Im3̄m Na (100)/Fm3̄m InTe (100) stack | r²SCAN+rVV10 | work per unit area to separate the interface into two free surfaces 0.777 J m⁻² | shortest interfacial contact distance 2.94 Å | contact potential difference V_CPD -1.77 eV
P2/c ScNbO4(010) on Fm-3m BaTe(100) | r²SCAN+rVV10 | work per unit area to separate the interface into two free surfaces 1.02 J m⁻² | shortest interfacial contact distance 2.82 Å | potential step due to the interface dipole 0.288 eV
Fm3̄m BaTe (100)/Fm3̄m CaF₂ (110) stack | r²SCAN+rVV10 | work per unit area to separate the interface into two free surfaces 0.398 J m⁻² | shortest interfacial contact distance 2.66 Å | potential step due to the interface dipole 1.08 eV
Fm3̄m TiN (100)/P6₃/mmc SrCuAs (101̄0) stack | r²SCAN+rVV10 (remark: this method failed a lab check: work of separation) | work per unit area to separate the interface into two free surfaces 0.987 J m⁻²
Fm3̄m Pt (111)/Fd3̄m Si (111) stack | r²SCAN+rVV10 (remark: this method failed a lab check: work of separation) | work per unit area to separate the interface into two free surfaces 3.99 J m⁻²
F4̄3m BN (100)/P4̄2₁m BaSe₃ (001) stack | r²SCAN+rVV10 | work per unit area to separate the interface into two free surfaces 0.686 J m⁻² | shortest interfacial contact distance 1.95 Å | potential step due to the interface dipole -0.676 eV
Au(001) on ZrN(110) (rock salt structure) | r²SCAN+rVV10 | reversible work per unit area to separate the interface into two free surfaces 2.73 J m⁻² | adhesion energy Wad (capped at twice the metal's surface energy) 2.73 J m⁻² | Young's contact angle 16.8 deg | vertical distance across the interface 2.28 Å
P-3m1 MgO2H2(0001) on P63/mmc MoTe2(0001) | r²SCAN+rVV10 | work per unit area to separate the interface into two free surfaces 0.269 J m⁻² | shortest interfacial contact distance 2.66 Å | potential step due to the interface dipole -0.229 eV
Fm-3m Au(100) on I-4 BAsO4(100) | r²SCAN+rVV10 (remark: this method failed a lab check: work of separation) | work per unit area to separate the interface into two free surfaces 0.330 J m⁻²
Pm3̄m BaSnO₃ (100)/Fm3̄m LiF (100) stack | r²SCAN+rVV10 | work per unit area to separate the interface into two free surfaces 1.22 J m⁻² | shortest interfacial contact distance 2.15 Å | potential step due to the interface dipole 0.298 eV
Fm3̄m Cu (111)/P2₁/c As₂S₃ (010) stack | r²SCAN+rVV10 (remark: this method failed a lab check: work of separation) | work per unit area to separate the interface into two free surfaces 0.959 J m⁻²
Fm3̄m ThN (111)/Fm3̄m TiC (100) stack | r²SCAN+rVV10 | work per unit area to separate the interface into two free surfaces 2.87 J m⁻² | shortest interfacial contact distance 2.51 Å | contact potential difference V_CPD -0.901 eV
P2₁/m ZrS₃ (001)/Fm3̄m BaO (100) stack | r²SCAN+rVV10 | work per unit area to separate the interface into two free surfaces 0.418 J m⁻² | shortest interfacial contact distance 3.42 Å | potential step due to the interface dipole 1.56 eV
Pm3̄m LiTl (111)/I4/mcm Ta₂Ni (110) stack | r²SCAN+rVV10 | work per unit area to separate the interface into two free surfaces 3.05 J m⁻² | shortest interfacial contact distance 2.87 Å | contact potential difference V_CPD -0.153 eV
Fm-3m ScSe(100) on Pmmn Cu3Sn(001) | r²SCAN+rVV10 | work per unit area to separate the interface into two free surfaces 1.26 J m⁻² | shortest interfacial contact distance 2.69 Å | contact potential difference V_CPD -1.69 eV
C2/m NbAs₂ (001)/P6₃/mmc MnSb (101̄0) stack | r²SCAN+rVV10 | work per unit area to separate the interface into two free surfaces 1.35 J m⁻² | shortest interfacial contact distance 2.43 Å | contact potential difference V_CPD 0.473 eV
Im3̄m Mo (110)/I4/mmm Na₄OI₂ (001) stack, lattice match 2 | r²SCAN+rVV10 (remark: this method failed a lab check: work of separation) | work per unit area to separate the interface into two free surfaces 0.670 J m⁻²
F4̄3m CdTe (110)/Amm2 BaTiO₃ (010) stack | r²SCAN+rVV10 | work per unit area to separate the interface into two free surfaces 0.401 J m⁻² | shortest interfacial contact distance 2.20 Å | potential step due to the interface dipole 0.477 eV
Fm-3m ScS(100) on Im-3m Mo(110) | r²SCAN+rVV10 | work per unit area to separate the interface into two free surfaces 2.43 J m⁻² | shortest interfacial contact distance 2.59 Å | contact potential difference V_CPD -1.93 eV
I4₁/amd Mo₂N (001)/Pm3̄m Cu₃Au (100) stack | r²SCAN+rVV10 | work per unit area to separate the interface into two free surfaces 2.95 J m⁻² | shortest interfacial contact distance 1.99 Å | contact potential difference V_CPD -0.722 eV
Fm3̄m KH (100)/Pnma Sb₂S₃ (100) stack | r²SCAN+rVV10 | work per unit area to separate the interface into two free surfaces 0.282 J m⁻² | shortest interfacial contact distance 1.88 Å | potential step due to the interface dipole -1.46 eV
Fm3̄m RbH (100)/C2/m Ga₂O₃ (100) stack | r²SCAN+rVV10 | work per unit area to separate the interface into two free surfaces 0.730 J m⁻² | shortest interfacial contact distance 1.71 Å | potential step due to the interface dipole -2.53 eV
Pm3̄m HoHg (110)/Fd3̄m HfMo₂ (110) stack | r²SCAN+rVV10 | work per unit area to separate the interface into two free surfaces 3.46 J m⁻² | shortest interfacial contact distance 2.69 Å | contact potential difference V_CPD -0.347 eV
P4/mmm FePt (101)/P6₃/m AcBr₃ (101̄0) stack | r²SCAN+rVV10 (remark: this method failed a lab check: work of separation) | work per unit area to separate the interface into two free surfaces 0.624 J m⁻²
Cmc21 WP2(111) on R-3m Bi(0001) | r²SCAN+rVV10 | work per unit area to separate the interface into two free surfaces 0.923 J m⁻² | shortest interfacial contact distance 2.80 Å | contact potential difference V_CPD 0.536 eV
P4/mmm FePt (101)/P2₁2₁2₁ BeO₂H₂ (101) stack | r²SCAN+rVV10 (remark: this method failed a lab check: work of separation) | work per unit area to separate the interface into two free surfaces 0.831 J m⁻²
R3̄m Bi (011̄2)/Fm3̄m YN (100) stack | r²SCAN+rVV10 (remark: this method failed a lab check: work of separation) | work per unit area to separate the interface into two free surfaces 0.642 J m⁻²
P4̄3n Ag₃PO₄ (100)/P4/nmm NdSF (001) stack | r²SCAN+rVV10 | work per unit area to separate the interface into two free surfaces 1.31 J m⁻² | shortest interfacial contact distance 2.31 Å | potential step due to the interface dipole -0.00384 eV
P2₁/c LaTaO₄ (100)/R3̄c LaAlO₃ (101̄4) stack | r²SCAN+rVV10 | work per unit area to separate the interface into two free surfaces 1.45 J m⁻² | shortest interfacial contact distance 2.37 Å | potential step due to the interface dipole -1.79 eV
Fm3̄m Ag (111)/R3̄m Bi₂Te₂Se (0001) stack | r²SCAN+rVV10 (remark: this method failed a lab check: work of separation) | work per unit area to separate the interface into two free surfaces 0.744 J m⁻²
Pm-3m TiIr3(111) on P21/c MoO2(10-1), fit 2 | r²SCAN+rVV10 | work per unit area to separate the interface into two free surfaces 2.87 J m⁻² | shortest interfacial contact distance 1.87 Å | contact potential difference V_CPD 0.177 eV
Im3̄m Ta (110)/Pbam Bi₂Al₄O₉ (100) stack | r²SCAN+rVV10 (remark: this method failed a lab check: work of separation) | work per unit area to separate the interface into two free surfaces 3.17 J m⁻²